| Formula | Method | Volume [Å³ per atom] |
|---|---|---|
| gamma-Rh<sub>2</sub>SrAs<sub>2</sub> | GGA-PBEsol | 19.3 |